Formula  Symmetry  System  Functional  Result
Si-I  -  pair made of substitutional N and substitutional Au, charge +1, spin 1/2, about C1 symmetry, nucleus: Si with 4 Si at 2.35 to 2.36 Å, 7.84 Å from the atom with the most spin  r2SCAN on HSE06 geometries  Voronoi atomic spin population ρ 0.031 electrons
monoclinic HfO$_2$  #14  pair made of a missing O atom and a missing O atom, charge +1, spin 1/2, on the O site with 4 Hf at a mean 2.20 Å and the O site with 3 Hf at a mean 2.08 Å, about C1 symmetry, nucleus: Hf with 5 O at 2.02 to 2.16 Å, 4.06 Å from the atom with the most spin  DFT-HSE06  Voronoi atomic spin population ρ 0.142 electrons; s contribution to the site's PAW-sphere spin magnetisation 0.001 electrons; site-projected net spin of p character (PAW sphere) 0.004 electrons; N$_d$↑ − N$_d$↓ in the atom's PAW sphere 0.039 electrons
4H-SiC  #186  missing C atom, 4H polytype, charge -1, spin 1/2, on the quasi-cubic site of C, about Cs symmetry, nucleus: C with 4 Si at 1.86 to 1.89 Å, 1.88 Å from the atom with the most spin, mean of 2 alike  r2SCAN on HSE06 geometries  Voronoi atomic spin population ρ 0.014 electrons